DFT results

Task: estimate the r²SCAN molecular dynamics result for the recoil ejection of SiF from the surface of (101)-oriented α-cristobalite SiO₂ with surface fluorine at an areal density of 4.9 × 10¹⁴ cm⁻² (kick 50° from the outward normal at a random open azimuth to the group SiF as a whole, which has 3 Si-O bonds to the surface and whose Si lies 1.45 Å below the highest atom, 1.63 nm² cell at 0 K) (remark: not checked against measurements).
Answer: estimated kinetic energy of outward center-of-mass motion of escaped SiF for a recoil of 29.55 eV 0.31 eV, estimated kinetic energy of outward center-of-mass motion of escaped SiF for a recoil of 31.17 eV 1.18 eV and estimated kinetic energy of outward center-of-mass motion of escaped SiF for a recoil of 35.65 eV 3.49 eV